crystal  space group  method  result
CaNb3O6  Immm  r²SCAN  average on-site harmonic force constant for calcium 124 N/m; average on-site harmonic force constant for niobium 364 N/m; average on-site harmonic force constant for oxygen 195 N/m
Cu$_{2}$GaAlSe$_{4}$  I$\bar{4}$  r²SCAN  average on-site harmonic force constant for copper 63 N/m; average on-site harmonic force constant for gallium 151 N/m; average on-site harmonic force constant for aluminum 166 N/m; average on-site harmonic force constant for selenium 149 N/m
Mg$_{6}$HfS$_{8}$  Fm$\bar{3}$m  r²SCAN  average on-site harmonic force constant for magnesium 73 N/m; average on-site harmonic force constant for hafnium 192 N/m; average on-site harmonic force constant for sulfur 116 N/m
SrTb$_{2}$O$_{4}$  Pnma  r²SCAN  average on-site harmonic force constant for strontium 113 N/m; average on-site harmonic force constant for terbium 245 N/m; average on-site harmonic force constant for oxygen 143 N/m
Au$_{3}$O$_{2}$(CO$_{3}$)$_{2}$  P2$_{1}$/c  r²SCAN  average on-site harmonic force constant for gold 369 N/m; average on-site harmonic force constant for carbon 839 N/m; average on-site harmonic force constant for oxygen 358 N/m
Ca$_{2}$HfS$_{4}$  Cmmm  r²SCAN  average on-site harmonic force constant for calcium 94 N/m; average on-site harmonic force constant for hafnium 170 N/m; average on-site harmonic force constant for sulfur 115 N/m
YSc$_{3}$O$_{6}$  P2$_{1}$/m  r²SCAN  average on-site harmonic force constant for yttrium 238 N/m; average on-site harmonic force constant for scandium 256 N/m; average on-site harmonic force constant for oxygen 184 N/m
NaCr$_{3}$O$_{8}$  C2/m  r2SCAN+U  average on-site harmonic force constant for sodium 40 N/m; average on-site harmonic force constant for chromium 757 N/m; average on-site harmonic force constant for oxygen 276 N/m
Gd3ZnAlS7  P63  r²SCAN  average on-site harmonic force constant for gadolinium 112 N/m; average on-site harmonic force constant for zinc 136 N/m; average on-site harmonic force constant for aluminum 212 N/m; average on-site harmonic force constant for sulfur 126 N/m
zinc metavanadate  Pbcn  r²SCAN  average on-site harmonic force constant for zinc 126 N/m; average on-site harmonic force constant for vanadium 526 N/m; average on-site harmonic force constant for oxygen 238 N/m
Ba4Sb6O19  I23  r²SCAN  average on-site harmonic force constant for barium 108 N/m; average on-site harmonic force constant for antimony 573 N/m; average on-site harmonic force constant for oxygen 219 N/m
Sr$_{3}$Ni$_{2}$O$_{6}$  R$\bar{3}$c  r2SCAN+U  average on-site harmonic force constant for strontium 138 N/m; average on-site harmonic force constant for nickel 329 N/m; average on-site harmonic force constant for oxygen 168 N/m